DFT results

HSE12s gives the (010) surface of MgVO3 [Cmcm] (20.3 Å film) a net magnetic moment of 0.2 μB/atom.

HSE12s predicts that orthorhombic MnErO₃ has a net magnetic moment of 1.4 μB/atom.

GGA-PBEsol predicts that a film, in (110) orientation, of TiNaCs₂Cl₆ (about 11 Å thick, with Br for the outermost Cl) has a net magnetic moment of 0.1 μB/atom.

HSE predicts that a film, in (100) orientation, of SnCo₂Zr₂ (about 11 Å thick (on the ordered crystal's own axes), with Fe for the outermost Co) has a net magnetic moment of 0.5 μB/atom.

LDA predicts that a (010)-oriented surface of monoclinic U₂SbAsSe₂ [P2₁/m, no. 11] (8.0 Å film) has a net magnetic moment of 0.7 μB/atom.

GGA-PBEsol predicts that a (100)-oriented surface of orthorhombic CrAsTe [Pca2₁, no. 29] (12.6 Å film) has a net magnetic moment of 1.0 μB/atom.

GGA-PBEsol gives hexagonal close-packed Ni a net magnetic moment of 0.6 μB/atom. Measurements on Ni (Fm-3m) find a saturation moment per atom of 0.605 μB.

r²SCAN gives monoclinic Pt₆Rh₂CoSc₃ [C2/m, no. 12] a net magnetic moment of 0.2 μB/atom.

optB88-vdW predicts that a film, in (010) orientation, of IrLa₂MgO₆ (about 8 Å thick) has a net magnetic moment of 0.1 μB/atom.

GGA-PBEsol gives a film, in (101) orientation, of Co₂GdB₂ (about 10 Å thick, with Ir for the outermost Co) a net magnetic moment of 1.4 μB/atom.

BEEF-vdW predicts that a (100)-oriented surface of monoclinic Ni₈Co₄Fe [C2/m, no. 12] (11.6 Å film) has a net magnetic moment of 1.1 μB/atom.

r²SCAN predicts that the (100) surface of UNCl [P4/nmm] (3.8 Å film) has a net magnetic moment of 0.7 μB/atom.

GGA-PBEsol predicts that a (110)-oriented surface of VLiSi₂O₆ clinopyroxene [C2/c, no. 15] (12.5 Å film) has a net magnetic moment of 0.2 μB/atom.

r2SCAN+D3(BJ) gives a (100)-oriented surface of orthorhombic VZnO₃ [Pnma, no. 62] (7.7 Å film) a net magnetic moment of 0.2 μB/atom.

LDA gives a film, in (101) orientation, of ZnRh₅ (about 10 Å thick ({331} on the underlying cubic axes), with Co for the outermost Rh) a net magnetic moment of 0.4 μB/atom.

GGA-PBEsol gives trigonal MnNaRb₂H₆ [P3̄m1, no. 164] a net magnetic moment of 0.2 μB/atom.